{"compound": "RuIr", "space_group": "No. 123", "system": "+2.25% biaxial strain in the (001) plane, other dimensions held", "method": "MACE-MPA-0 (machine-learned potential)", "E(ε) − E(0) [meV/atom]": 37.22, "mean biaxial stress (tension positive) [GPa]": 17.43}
{"compound": "SiO2", "space_group": "No. 46", "system": "+1.5% uniaxial strain along [100]", "method": "PET-MAD-S 1.6 (machine-learned potential)", "E(ε) − E(0) [meV/atom]": 0.271, "σ (uniaxial, tension positive) [GPa]": 0.360}
{"compound": "PdAg3Au2Sn2", "space_group": "No. 6", "system": "+1% biaxial strain in the (010) plane", "method": "PET-OMat-S (machine-learned potential)", "E(ε) − E(0) [meV/atom]": 1.177, "mean biaxial stress (tension positive) [GPa]": 0.977}
{"compound": "Cs2SnCdI6", "space_group": "No. 83", "system": "+1.5% biaxial strain in the (100) plane, other dimensions held", "method": "DFT-PBEsol", "remark": "doubtful: it includes the strain energy of another functional's geometry", "E(ε) − E(0) [meV/atom]": 9.506}
{"compound": "GeSc2SeTe3", "space_group": "No. 44", "system": "+1.6% uniaxial strain along [010], other dimensions held", "method": "DFT-PBE", "E(ε) − E(0) [meV/atom]": 2.480, "σ (uniaxial, tension positive) [GPa]": 1.699}
{"compound": "MnGaGe", "space_group": "No. 129", "system": "+0.5% biaxial strain in the (100) plane", "method": "PET-OMat-S (machine-learned potential)", "E(ε) − E(0) [meV/atom]": 0.338, "mean biaxial stress (tension positive) [GPa]": 0.722}
{"compound": "PbV2O6", "space_group": "No. 12", "system": "+1% biaxial strain in the (001) plane", "method": "rev-vdW-DF2", "E(ε) − E(0) [meV/atom]": 0.974, "mean biaxial stress (tension positive) [GPa]": 1.359}
{"compound": "WZ AlAs", "system": "+3% biaxial strain in the (0001) plane", "method": "PBE+D2", "E(ε) − E(0) [meV/atom]": 19.45, "mean biaxial stress (tension positive) [GPa]": 4.417}
{"compound": "CsPbSnI5", "space_group": "No. 69", "system": "-0.5% uniaxial strain along [010]", "method": "PET-OMAD-S (machine-learned potential)", "E(ε) − E(0) [meV/atom]": 0.094, "σ (uniaxial, tension positive) [GPa]": -0.155}
{"compound": "ordered Ge0.5Sn0.5Ta2C2", "space_group": "No. 156", "system": "+1.12% shear strain between [11-20] and [1-100]", "method": "MACE-MPA-0 (machine-learned potential)", "E(ε) − E(0) [meV/atom]": 0.119, "σ_shear [GPa]": 0.215}
{"compound": "CoNi4Si10", "space_group": "No. 139", "system": "-2% uniaxial strain along [100]", "method": "GFN1-xTB (tight binding)", "E(ε) − E(0) [meV/atom]": 1.645, "σ (uniaxial, tension positive) [GPa]": -0.901}
{"compound": "rock-salt SrO", "space_group": "No. 225", "system": "+1% uniaxial strain along [001]", "method": "rigid-ion Morse (force field)", "E(ε) − E(0) [meV/atom]": 0.827, "σ (uniaxial, tension positive) [GPa]": 1.527}
{"compound": "Hf3ZrCN3", "space_group": "No. 6", "system": "+1.6% uniaxial strain along [100]", "method": "PET-OMAD-S (machine-learned potential)", "E(ε) − E(0) [meV/atom]": 3.949, "σ (uniaxial, tension positive) [GPa]": 6.775}
{"compound": "ordered HgSe0.5Te0.5", "space_group": "No. 160", "system": "-2% uniaxial strain along [0001]", "method": "PBE+D3", "E(ε) − E(0) [meV/atom]": 1.795, "σ (uniaxial, tension positive) [GPa]": -0.844}
{"compound": "Zn2Al5", "space_group": "No. 12", "system": "+3% biaxial strain in the (001) plane, other dimensions held", "method": "MACE-MPA-0 (machine-learned potential)", "E(ε) − E(0) [meV/atom]": 13.81, "mean biaxial stress (tension positive) [GPa]": 4.248}
{"compound": "Cu7Zn", "space_group": "P2/m", "system": "-0.8% biaxial strain in the (001) plane", "method": "PBE+D3(BJ)", "remark": "doubtful: it includes the strain energy of another functional's geometry", "E(ε) − E(0) [meV/atom]": -4.236}